DFT results

Ti₂S₃ (dititanium trisulfide) [P3̄1c] by r²SCAN → net magnetic moment μ 0.00 Bohr magnetons per atom
Ag2 Ba1 Sr1 Zn2 [P3̄m1] by r²SCAN → Re(ε) at 633 nm -11, imaginary part of the dielectric function at 633 nm 11